When an O atom (in C4H13N2O3Si; bonded to O and Si) of the adsorbed product of the step O-SiH(NMe2)2* + O3 → O-Si(NMe2)2(OOOH)* (earlier: SiH(NMe2)3 binds at O-H and loses NMe2 as HNMe2) on (101) face of alpha-cristobalite SiO2 carrying 4.9 hydroxyls per square nanometre as single silanols (0.61 nm⁻² coverage) is calculated with r2SCAN ΔSCF on r2SCAN+rVV10 geometries (remark: not checked against measurements; the product may have lower forms), the O 1s initial-state shift vs O bound to O in gaseous O3 is -1.44 eV.
When an O atom (bonded to C) of intact adsorbed CO on NH-terminated TiN(111) (1 ML of NH on the sites of the next N layer) (1.08 nm⁻² coverage) is calculated with r2SCAN ΔSCF on r2SCAN+rVV10 geometries (remark: not checked against measurements; an idealized termination; a bond of the surface opens), the O 1s BE shift, initial-state part (adsorbate-free surface WF added, reference: O bonded to C in gas-phase CO) is -2.08 eV.